{"formula": "slab model of the tetragonal Hf₀.₅Zr₀.₅O₂ (110) surface (P42/nmc, free-standing, 6 cation layers)", "case": "indices in the a, b, c = 3.6, 3.6, 5.2 Å setting, Hf/Zr alternating plane by plane, after adsorption of 2 H₂O per side per 26 Å² cell", "xc": "HSE06 on r²SCAN+rVV10 geometries", "remark": "this method missed its lab check; it may have no barrier to the lower form; sensitive to the arrangement of H; only metastable; the k-mesh can miss a band edge", "IP (bulk VBM, average of both sides) [eV]": 6.74}
{"formula": "unsupported 6-cation-layer HfO₂ (001) slab cleaved from the monoclinic P21/c phase", "case": "peroxide-type oxygen adsorption on both sides, 1 O per side per 26 Å² cell", "xc": "HSE06 on r²SCAN+rVV10 geometries", "remark": "this method missed its lab check; the k-mesh can miss a band edge", "IP (bulk VBM, average of both sides) [eV]": 8.66}
{"formula": "slab model of the tetragonal ZrO₂ (001) surface (P42/nmc, free-standing, 3 cation layers)", "case": "hkl relative to a 3.6 Å × 3.6 Å × 5.2 Å cell, unpassivated", "xc": "one-shot HSE06 on r²SCAN+rVV10 orbitals and geometries", "remark": "not checked against measurements; the k-mesh can miss a band edge", "average ionization potential of the two surfaces [eV]": 8.37, "E_vac − E_CBM averaged over both faces [eV]": 3.17, "calculated electronic band gap (counting any surface states) [eV]": 5.20}